formula, system, method, result
gaseous Pd(acac)2⁺, "doublet, cation of: bis(acetylacetonato)palladium", ωB97X-D3(BJ), shortest Pd-O distance (center to ligand) 1.934 Å; longest Pd-O distance (center to ligand) 2.030 Å; smallest O-Pd-O angle 87 degrees; largest O-Pd-O angle 178 degrees
gaseous PdO2⁺, "doublet, cation of: palladium dioxide", ωB97X-D3(BJ), shortest Pd-O distance (center to ligand) 1.788 Å; longest Pd-O distance (center to ligand) 1.922 Å; O-Pd-O angle 180 degrees